Simulation summary

formula, space group, case, theory, calculated minimum direct energy gap [eV]
HfTa2WO10, P4, at 10 GPa, MS-PBEl, 2.139
ordered RbSr0.5Ca0.5As0.5P0.5, Pm, -, r²SCAN+D3(BJ), 1.744
Br5 Cl1 Cs1 In1 Pb1, P1, P = 3 GPa, mTASK, 3.932
C20H16Br2, P-1, "+1.6% biaxial strain in (001), no Poisson relaxation", r²SCAN+D3(BJ), 3.431